- (101) surface of α-cristobalite SiO2 with 4.9 Q³ silanols/nm², band of the Si-O stretch of O bonded to Hf and Si (mixed with the bend of OH bonded to Hf and Si; Hf-O stretch of O bonded to Hf and Si; one mode per cell) at the reacting site before the step O-HfCl(OH)2* + H2O → O-Hf(OH)3* + HCl (earlier: HfCl4 binds at O-H and loses Cl as HCl, then H2O replaces the grafted group's Cl with OH, releasing HCl (twice)), lateral cell size 1.6 nm²: GGA-PBEsol (remark: not checked against measurements; rough, from few k-points) infrared intensity (per cell, summed over both in-plane directions) 63 km/mol